Simulation summary

orthorhombic SZO (space group Pnma) (+2.25% biaxial strain in the (001) plane) was studied in HSE06@PBE, where its computed energy gap equals 5.53 eV.